DFT results

| Formula | Case | Functional | Nearest-neighbour Co–As distance, charge state 0 [Å] | Displacement of Co from the lattice site in charge state 0 [Å] | Nearest-neighbour Co–As distance, charge state -1 [Å] | Displacement of Co from the lattice site in charge state -1 [Å] |
|---|---|---|---|---|---|---|
| CuAu-ordered Ga₀.₅Al₀.₅As | Co(Ga), alloy with ordered site occupancies | HSE06 | 2.41 | 0.00 | 2.42 | 0.01 |